BaY2Te4 (Pnma, orthorhombic) was studied in MPB, on r2SCAN with the gap of HSE06 (remark: the shortest wavelength that was tried), where its min. wavelength for anomalous dispersion (negative β_2) in a waveguide equals 938 nm.

Within MPB, on r2SCAN with the gap of HSE06, InSbS3 (Cmc21, orthorhombic) (remark: the shortest wavelength that was tried) is found to have a min. wavelength for anomalous dispersion (negative β_2) in a waveguide of 1323 nm.

Sc2GeTe4 (C2/m) was studied in MPB, on r2SCAN with the gap of HSE06 (remark: the shortest wavelength that was tried), where its min. wavelength for anomalous dispersion (negative β_2) in a waveguide equals 1632 nm.

strontium pyrotantalate (Cmcm, orthorhombic) was studied in MPB, on r2SCAN with the gap of HSE06, where its min. wavelength for anomalous dispersion (negative β_2) in a waveguide equals 623 nm.

Within MPB, on r2SCAN+rVV10 with the gap of HSE06, ordered ZnTe0.25Se0.5S0.25 (I-42m, tetragonal) is found to have a min. wavelength for anomalous dispersion (negative β_2) in a waveguide of 753 nm.

Within MPB, on r2SCAN with the gap of HSE06, ordered BaZr0.75Ti0.25O3 (P4/mmm, tetragonal) is found to have a min. wavelength for anomalous dispersion (negative β_2) in a waveguide of 625 nm.

Within MPB, on r2SCAN with the gap of HSE06, aluminum arsenide is found to have a min. wavelength for anomalous dispersion (negative β_2) in a waveguide of 662 nm.

Within MPB, on r2SCAN with the gap of HSE06, double perovskite barium indium niobate is found to have a min. wavelength for anomalous dispersion (negative β_2) in a waveguide of 600 nm.